Simulation summary

Within r²SCAN+rVV10, monoclinic K2PrSmS4 (P2/m) is found to have a m<sub>e</sub>* (DOS) of 1.0 m_0, a conduction-band effective DOS at room temperature of 2.5e+19 cm⁻³, an energy offset of the second conduction band from the first of 0.03 eV, an effective mass (holes) of 0.92 m_0, a density of states effective mass of holes of 1.7 m_0 and an effective density of states at the valence band edge at room temperature of 5.5e+19 cm⁻³.